DFT results

compound; space group; system; theory; result
HfMnPd6; P4/mmm; Pt substituting for Pd (next to 4 Hf and 8 Pd), 1 in 24; DFT (r2SCAN); "lattice parameter a 3.953 Å; c-axis lattice parameter 7.873 Å; ⟨d⟩ from the doped site to its 12 NNs 2.799 Å; change in cell volume per atom 0.068 %"
InGa2N2As; P3m1; In-site Pb (site 2 of 2), 1/8 substitution; DFT-PBEsol; "lattice parameter a 3.565 Å; c-axis lattice parameter 17.82 Å; ⟨d⟩ from the doped site to its 4 NNs 2.262 Å; change in cell volume per atom 0.989 %"
La3Sn4Bi; I4/mcm; Sn-site Mg, 1/16 substitution; DFT (r2SCAN); "lattice parameter a 8.792 Å; c-axis lattice parameter 12.59 Å; ⟨d⟩ from the doped site to its 9 NNs 3.333 Å; change in cell volume per atom -0.289 %"
Ag2TlAlS4; I-4; Hg substituting for Ag (site 1 of 2), 1 in 8; DFT (r2SCAN); "lattice parameter a 5.848 Å; c-axis lattice parameter 11.11 Å; ⟨d⟩ from the doped site to its 4 NNs 2.581 Å; change in cell volume per atom 1.726 %"
pyrite-type palladium pernitride; -; N-site S, 1/32 substitution; DFT (r2SCAN); "lattice parameter a 5.055 Å; mean nearest-neighbor distance dNN of the dopant site 1.589 Å; change in cell volume per atom 2.309 %"
YAuO2; P6_3/mmc; Y-site Al, 1/8 substitution; DFT (r2SCAN); "lattice parameter a 3.477 Å; c-axis lattice parameter 12.05 Å; ⟨d⟩ from the doped site to its 6 NNs 1.990 Å; change in cell volume per atom -4.512 %"
AgZn2InS4; I-42m; -; DFT (r2SCAN); "lattice parameter a 5.587 Å; c-axis lattice parameter 11.24 Å"
TiNiAl5; R3m; Al-site Cd (site 5 of 5), 1/20 substitution; DFT (r2SCAN); "lattice parameter a 2.856 Å; c-axis lattice parameter 45.49 Å; ⟨d⟩ from the doped site to its 12 NNs 2.866 Å; change in cell volume per atom 1.259 %"
In2GaP2As; Cm; -; DFT (r2SCAN); "lattice parameter a 13.65 Å; lattice parameter b 4.100 Å; c-axis lattice parameter 5.837 Å"
ordered Mg0.25Cd0.25Zn0.5Te; I-42m; Te-site As, 1/16 substitution; DFT (r2SCAN); "lattice parameter a 6.221 Å; c-axis lattice parameter 12.80 Å; ⟨d⟩ from the doped site to its 4 NNs 2.514 Å; change in cell volume per atom -1.556 %"
GaS; R-3m; Co substituting for S, 1 in 14; r2SCAN+rVV10; "lattice parameter a 3.577 Å; c-axis lattice parameter 22.17 Å; ⟨d⟩ from the doped site to its 3 NNs 2.465 Å; change in cell volume per atom -5.264 %"
Sc4Ru2ZnGa; R-3m; Ag substituting for Zn, 1 in 4; DFT (r2SCAN); "lattice parameter a 4.613 Å; c-axis lattice parameter 22.62 Å; ⟨d⟩ from the doped site to its 8 NNs 2.838 Å; change in cell volume per atom 0.453 %"
NbCrNi14; P4/mmm; -; DFT-PBEsol; "lattice parameter a 4.976 Å; c-axis lattice parameter 6.975 Å"
Na2AgAsS4; I-4; -; DFT (r2SCAN); "lattice parameter a 7.077 Å; c-axis lattice parameter 7.377 Å"
Mg4ScSe5; I4/mmm; Mg-site Ca (site 2 of 2), 1/20 substitution; DFT (r2SCAN); "lattice parameter a 3.869 Å; c-axis lattice parameter 27.69 Å; ⟨d⟩ from the doped site to its 6 NNs 2.861 Å; change in cell volume per atom 0.804 %"
ScInAlN3; P3m1; -; DFT-PBEsol; "lattice parameter a 3.386 Å; c-axis lattice parameter 16.06 Å"